Calculated properties

HSE06 on r2SCAN geometries predicts that LiNbO3 [R3c] (LiNbO3-type phase, uniaxially strained normal to (0001), no Poisson relaxation) (remark: not checked against measurements; in r2SCAN an instability sets in before the peak) has an ideal strength under uniaxial strain (estimated at the r2SCAN peak strain) of 23.4 GPa.
PBEsol predicts that GaN [P63mc] (wurtzite-type, uniaxial deformation normal to (10-10) without Poisson relaxation) (remark: not checked against measurements) has a theoretical strength σ_th without Poisson contraction (uniaxial strain, first Cauchy stress peak) of 35.9 GPa and a critical engineering strain ε_c at peak tensile stress of 16.4 %.